First-principles data

non-crystalline In–Ga–Zn oxide with [In]:[Ga]:[Zn] = 1:4:1, O atom (bonded to 2 In and 1 Zn; to 2 In, 1 Ga and 1 Zn without the defect; 3.75 Å from the defect) at interstitial H (charge +1; as a hydroxyl; nearest metals Ga at 2.3 Å, In at 2.8 Å, Ga at 3.0 Å, Zn at 3.1 Å and Ga at 3.2 Å) by LAK on r2SCAN geometries (remark: such values missed their lab check; a learned potential made the glass; includes a lasting rearrangement of the glass; the sign means little, as η is near 1) -> C_Q(¹⁷O) -2.14 MHz
amorphous Ga-Zn oxide (Ga:Zn = 1:1), O atom (bonded to 2 Ga and 2 Zn at 1.81 to 2.48 Å), defect-free, quenched sample 7 by HSE06 on r2SCAN geometries (remark: such values missed their lab check; a learned potential made the glass) -> C_Q(¹⁷O) 4.46 MHz